First-principles data

- 4H-SiC, complex of Cl on the C site and N on the C site (Cl_C–N_C), 4H polytype, charge +1, spin 1/2, on the hexagonal site of C and the hexagonal site of C, about C1 symmetry, nucleus: Cl with 3 Si at 2.21 to 2.43 Å, part of the defect, 2.43 Å from the atom with the most spin: PBEsol on HSE06 geometries (remark: the isotropic part lacks core polarization; in a test radical the isotropic part was over 25% off the all-electron value) isotropic ³⁵Cl hyperfine coupling a 53.2 MHz, axial ³⁵Cl hyperfine coupling b (A∥ = a + 2b) 1.88 MHz